Computed values

We ran DFT (PBEsol) on monoclinic Ta2Ca3O8 in #12 (at the lattice parameters of Ca3V2O8) and found that its lowest optical phonon at the zone centre (negative if imaginary) is -102.3 cm⁻¹, its mean electronic relative permittivity is 3.902 and its long-wavelength refractive index (mean over directions) is 1.975.
When CsRbCaH4 in I4mm (+3% shear strain between [100] and [001]) is calculated with DFT (r2SCAN), the mean distance to the nearest neighbour is 2.506 Å, the shortest distance from Cs to its first shell of neighbours is 3.036 Å and the longest distance from Cs to its first shell of neighbours is 3.268 Å.
We ran DFT (r2SCAN) on rhombohedral KCsBrI in #160 and found that its static permittivity is 5.2.
We ran PET-MAD-S 1.6 (machine-learned potential) on trigonal GaSrNaF6 in #149 and found that its bulk modulus is 60 GPa.
We ran PET-MAD-S 1.6 (machine-learned potential) on rhombohedral HgMg4S5 in #160 and found that its elastic constant C44 is 17.07 GPa, its Poisson's ratio (Hill average) is 0.351, its longitudinal speed of sound in a polycrystal is 5.039 km/s, its transverse speed of sound in a polycrystal is 2.415 km/s and its elastic Debye temperature is 282.7 K.
In the lab, unstrained LaFeO3 (Pnma) shows an ordered moment of 4.6 μB (for Fe). We ran DFT (LDA) on rhombohedral lanthanum ferrite (ε_biax = +2.4% in the (0001) plane) and found that its density of states within about 0.2 eV of the Fermi level is 0.734 states/eV per atom, its spin polarisation near the Fermi level is -53.59 % and its largest spin moment on one atom is 2.929 μB.
When trigonal TiNb3Ta2C6 in #156 is calculated with DFT (PBEsol), the resistivity at 300 K is 19.7 μΩ cm.
We ran DFT (PBEsol) on orthorhombic AgGeNO in #59 (remark: without LO-TO splitting) and found that its top optical phonon is 842 cm⁻¹.